Simulation summary

Within r2SCAN meta-GGA, H migration by the interstitial mechanism in Mo2C [Pbcn] (at the highest saddle for diffusion in three dimensions, H next to 4 Mo and 3 C) is found to have a vibrational quantum of H for the lower of two modes orthogonal to the reaction coordinate (rigid host) of 178 meV and a ħω of H (stiffer of two modes perpendicular to the path, fixed host) of 231 meV.

The band of the Si-O stretch of O bonded to two Al and Si (one mode per cell) at the reacting site after the step O-H* + SiCl4 → O-SiCl3* + HCl on hydroxylated α-Al2O3(0001) slab bearing 15.3 bridging OH per square nanometer of surface (cell area 1.4 nm²) was studied in DFT (PBEsol) (remark: not checked against measurements; the product may have lower forms), where its IR intensity per cell with the field normal to the surface equals 140 km/mol.

iPrOH adsorbed on bare MgO(100) (coverage 0.71 per nm², intact) was studied in r2SCAN+rVV10, where its surface distortion energy equals 0.10 eV, its distortion energy of the adsorbate, E_dist,ads equals 0.04 eV, its interaction energy between the deformed adsorbate and the deformed surface equals -0.96 eV and its Ec^nl contribution to E_ads equals -0.22 eV.

An S atom (in CH3O2S; bonded to 2 O and C, and to Co of the surface) of reacted MeSO3H (split into CH3O2S (on Co) and OH (on Co)) on adsorbate-free Co(0001) (adsorption density 1.19 nm⁻²) was studied in r2SCAN ΔSCF on r2SCAN+rVV10 geometries (remark: its lab check passed, but had no case like this; other products may be lower), where its S 2p3/2 core-level binding energy relative to EF (calibrated against one experimental peak) equals 166.14 eV.

the gas-phase ion-pair formation e⁻ + Zr(NMe2)4 → Zr(NMe2)3⁺ + NMe2⁻ + e⁻ was studied in B2GP-PLYP-D3(BJ)//ωB97X-D3(BJ) (remark: not checked against measurements), where its reaction threshold energy from thermochemistry at 0 K equals 8.48 eV.

Within ωB97X-D3(BJ), gaseous WClBr4⁻ (triplet, anion of: tetrabromochlorotungsten) is found to have a max. bond angle Br-W-Cl of 120 deg.

the gas-phase dissociative electron attachment e⁻ + tBu-dad → (CH3)2CNCHCHNC(CH3)3 + CH3⁻ (parent molecule: 1,4-di-tert-butyl-1,4-diazabutadiene) was studied in B2GP-PLYP-D3(BJ)//ωB97X-D3(BJ) (remark: not checked against measurements; spin-contaminated), where its reaction threshold energy from thermochemistry at 0 K equals 2.93 eV.

A (10-11)-oriented surface of Al5W [P6322] (outer planes as cut: Al/Al/Al/Al at depths of 0.0/0.3/0.6/0.9 Å, number 2 by rising energy of 2 such terminations, which differ deeper down) was studied in rev-vdW-DF2 (remark: not checked against measurements), where its surface energy (at mid-range chemical potentials) equals 1.65 J/m², its surface energy (Al-poor limit) equals 1.68 J/m² and its surface energy (Al-rich limit) equals 1.62 J/m².

the aqueous cleavage of the Si-H bond of Si(SiH3)(NH2)(OH)-H (a cluster model of silicon with nitrogen) by F⁻ (3 further explicit waters, etchant at 1 mol/L, associative path) was studied in DLPNO-CCSD(T)/CBS//B3LYP-D4 plus ωB97M-V/SMD solvation (remark: this method missed its lab check), where its ΔG(INT3, adduct) vs. separated reactants at 25 °C equals 25.8 kJ mol⁻¹, its G_rel of the 4th TS (Si–H bond-breaking step, 25 °C, separated reactants as reference) equals 79.8 kJ mol⁻¹, its Gibbs energy of the fourth intermediate relative to the separated reactants (with the bond broken and a new group on the center, 25 °C) equals 41.9 kJ/mol, its G_rel (TS5, H transfer, 25 °C, zero at separated reactants) equals 45.7 kJ mol⁻¹ and its ΔGPC relative to isolated reactants (T = 25 °C) equals -59.5 kJ mol⁻¹.

Within rev-vdW-DF2, the band of the wag of NH2 bonded to N (mixed with the N-N stretch of NH2 bonded to N; one mode per cell) at the reacting site after the step N-MoF5* + N2H4 → N-MoF4(NHNH2)* + HF (earlier: MoF6 binds at N-H and loses F as HF; one surface proton had also moved) on β-Si3N4(0001) with NH2 and NH coverages of 6.0 and 6.0 nm⁻² (cell area 1.5 nm²) (remark: not checked against measurements; the product may have lower forms) is found to have an IR intensity per cell with the field normal to the surface of 170 km/mol.

Within r2SCAN meta-GGA, S on O's site next to a vacancy of O in monoclinic HfO2 [P21/c] (charge 0, on the O site with 3 Hf at 2.04 to 2.14 Å, atom: Hf with 5 O at 2.03 to 2.32 Å and 1 S at 2.36 Å, 2.2 Å from the defect) is found to have a Hf Bader charge q (ground state) of 2.29 e and a shift in the QTAIM atomic charge of Hf from its value in the defect-free crystal of -0.36 e.

Within scalar-relativistic MP2, a pair of neutral Na and Ga atoms in vacuum (lowest-energy state found, zero impact parameter, as a function of c.m. collision energy) (remark: not checked against measurements) is found to have a classical turning point at 1000 eV of 0.4383 Å and a classical turning point at 3000 eV of 0.2887 Å.

Within transition-state theory on r2SCAN+rVV10, the reaction (O)2GaMe* + H2O → (O)2Ga(OH)* + CH4 (co-reactant's ligand exchange; following O-H* + GaMe3 → O-GaMe2* + CH4 and then O-H* + O-GaMe2* → (O)2GaMe* + CH4; the grafted Ga is bonded to two O and two OH of the surface) on hydroxylated β-Ga2O3(010), with 5.8 terminal OH and 5.8 bridging OH per nm² (1.37 nm² cell) (remark: this method missed its lab check on barriers; a higher saddle may lie on the way; a lower path may exist; the barrier may be largely the molecule's release from another site) is found to have a log10 of the gas-surface reaction rate in s⁻¹ per free site at a reactant gas pressure of 1 Torr and 300 °C of -1.0, a log10 of the gas-surface reaction rate in s⁻¹ per free site at a reactant gas pressure of 1 Torr and 400 °C of -0.6, a log10 of the rate coefficient in s⁻¹ for crossing the barrier out of the adsorbed state at 100 °C of -5.7, a log10 of the rate coefficient in s⁻¹ for crossing the barrier out of the adsorbed state at 200 °C of -1.8, a log10 of the rate coefficient in s⁻¹ for crossing the barrier out of the adsorbed state at 300 °C of 0.7 and a log10 of the rate coefficient in s⁻¹ for crossing the barrier out of the adsorbed state at 400 °C of 2.5.

Within optB88-vdW//rev-vdW-DF2, the bond scission of adsorbed CHCHCHCHCHO that gives CHCHCCHCHO* and H* on ruthenium (0001) (remark: not checked against measurements) is found to have a reaction energy E_rxn, non-interacting separate adsorbates of -0.23 eV.

Within r2SCAN meta-GGA, an O atom (bonded to 2 In, 1 Ga and 1 Zn; 3.41 Å from the defect) at an O vacancy (charge 0; the missing O was bonded to 3 In and 1 Ga; nearest metals In at 1.7 Å, Ga at 1.8 Å, In at 2.4 Å, In at 2.6 Å and Zn at 3.3 Å) in low-density a-InGaZnO4 model with ρ = 5.53 g·cm⁻³ (remark: not checked against measurements; a learned potential made the glass; with the core hole its sign may differ) is found to have an initial-state contribution to the O 1s binding energy shift from the average over O atoms in the defect-free film of 0.26 eV and an initial-state chemical shift of the O 1s XPS binding energy from the same atom's defect-free value of -0.07 eV.

the gas-phase reaction Ti(SiH3)(NMe2)3 → Ti(SiH3)(NMe2)2 + NMe2 was studied in PBE0-D3(BJ) (remark: not checked against measurements), where its bond-breaking enthalpy at 298 K equals 337.8 kJ mol⁻¹ and its entropy of reaction, ΔS_rxn (T = 298 K, P = 1 bar) equals 223 J/(mol K).